DFT results

Crystal, Space group, System, Theory, Remark, Result
"surface of dried amorphous SiO2, with exposed Si atoms under strain and 1.4 free OH per square nanometre", -, "surface Si atom (bonded to 4 O, and to N of the adsorbate; 1.5 Å below the adsorbate-free surface's top heavy atom) beside intact adsorbed imidazole, coverage 0.69 per nm²", r²SCAN on r²SCAN+rVV10 geometries, "one small patch, and a learned potential made the glass; the surface is metastable, as it has a lower form", "Bader charge on Si in the ground state 3.22 e; final-state Bader charge of Si, including the core-hole charge 3.32 e"
a 6-atom Ru cluster on Ru(0001), -, "lowest form found, unreacted with the surface", RPBE, "the same calculation in r2SCAN+rVV10 missed its lab check; a larger cell may hold a lower, longer shape", "fragmentation energy, N → 4 + 2 atoms, both fragments adsorbed 1.40 eV"
the reaction BH3* → BH2* + H* on Mo(110) precovered with 1.7 (CH3)3CN per nm², -, 1.75 nm² cell, harmonic transition-state theory on r²SCAN+rVV10//rev-vdW-DF2, the same calculation in rev-vdW-DF2 missed its lab check on clean surfaces' barriers, "log10(kf/s⁻¹) at 200 °C 11.1; log10(kf/s⁻¹) at 300 °C 11.6; log10(kf/s⁻¹) at 400 °C 11.9; log10 of the reverse rate constant in s⁻¹ at 300 °C, per site at unit coverages 6.9"
orthorhombic Au1 Mg2, Pnma, "r2SCAN structure, axes b < a < c", LAK, -, areal ballistic conductance for transport normal to the (001) plane 0.710 ×10¹⁵ S/m²; areal ballistic conductance for transport normal to the (100) plane 0.651 ×10¹⁵ S/m²; areal ballistic conductance for transport normal to the (010) plane 0.693 ×10¹⁵ S/m²; areal ballistic conductance for transport normal to the (110) plane 0.711 ×10¹⁵ S/m²; areal ballistic conductance for transport normal to the (101) plane 0.649 ×10¹⁵ S/m²; areal ballistic conductance for transport normal to the (011) plane 0.716 ×10¹⁵ S/m²
wurtzite GaN with Zn on 16.7% of the cation sites and Ti on 16.7% of the cation sites, -, "(0001) film at +2% biaxial strain, one quasi-random Ga32Zn8Ti8N48 cell", r²SCAN+rVV10, not checked against measurements, longitudinal wave velocity along the c axis at constant electric displacement 7.27 km/s
gaseous SeH(OtBu), -, name: (tert-butoxo)hydridoselenium, ωB97M-V without VV10//ωB97X-D3(BJ), -, dipole moment μ 1.56 D
Si(001)-(2×1):H with a single Sn atom directly beneath the reaction site, -, "reaction H* + H* → H2(g) (recombinative desorption) at neighbouring atoms of two dimers in one row (Si-H and Si-H), 2.36 nm² cell", transition-state theory on r²SCAN+rVV10, this method missed its lab check on barriers, log10 of the rate constant in s⁻¹ at 400 °C -2.4; log10 of the rate constant in s⁻¹ at 600 °C 1.6; log10 of the rate constant in s⁻¹ at 800 °C 4.1; log10 of the rate constant in s⁻¹ at 1000 °C 5.8
4H-silicon carbide, P6_3mc, "Si vacancy, 4H polytype, quasi-cubic (k) Si site, charge +2, no free-carrier scattering, 1e20 defects/cm³, averaged over directions", HSE06 (partly with r²SCAN force constants) + T-matrix and Boltzmann transport, "the same calculation in r2SCAN missed its lab check on dopants that give free carriers; the defect's scattering is probably a little low; the change in the bonds probably reaches beyond the atoms calculated; rough, as its electronic state depends on the k-points; a lower structure may have been missed; this charge state may not be the stable one", LTC at 300 K with a 20 nm boundary MFP 21.0 W/m·K; LTC at 300 K with a 100 nm boundary MFP 38.2 W/m·K; LTC at 300 K with a 1000 nm boundary MFP 63.0 W/m·K
bare W(110), -, "reaction WCl5 → WCl4* + Cl* at a full inhibitor layer of acetylacetone (enol) (bound by Hacac → C5H7O2* + ½ H2; 2.7 per nm²), less one molecule per cell,, 1.48 nm² cell, gas at 10 Pa", transition-state theory on rev-vdW-DF2//r²SCAN+rVV10, not checked against measurements; with estimated vibrations, "Arrhenius activation energy Ea with the adsorbed state as initial state, T = 400 °C 0.31 eV; log10(k/s⁻¹) from the adsorbed state at 400 °C 10.9; log10 of the rate constant of the reverse reaction in s⁻¹ at 400 °C 12.7; log10 of the one-way (forward) rate per site in s⁻¹ at 400 °C, with no reverse reaction 4.0"
SiBr4 adsorbed on bare α-Al2O3(0001), -, "coverage 0.73 per nm², intact", rev-vdW-DF2//r²SCAN+rVV10, "not checked against measurements; at best metastable, as a reacted form is lower in r2SCAN+rVV10", adsorption energy E_ads (negative = exothermic) -0.69 eV
zinc oxide, -, "Zr atom occupying a Zn lattice site, charge +2", r2SCAN meta-GGA, -, distance between Zr and its 3 nearest O neighbours 1.98 Å; k_stretch(Zr–O) for the 3 nearest O atoms 15.7 eV/Å²; Zr–O distance (4th nearest O atom) 2.00 Å; k_stretch(Zr–O) for the 4th nearest O 14.4 eV/Å²
gaseous VI4, -, name: vanadium tetraiodide, binary-encounter-Bethe (BEB) theory on Hartree-Fock orbitals with an ωB97M-V threshold, not checked against measurements; its ionization threshold is unsure; Hartree-Fock's electronic state may differ from DFT's, total electron ionization cross section at 70 eV 22.6 Å²; total electron ionization cross section at 100 eV 20.8 Å²; total electron ionization cross section at 200 eV 15.4 Å²; total electron ionization cross section at 500 eV 8.58 Å²; total electron ionization cross section at 1000 eV 5.10 Å²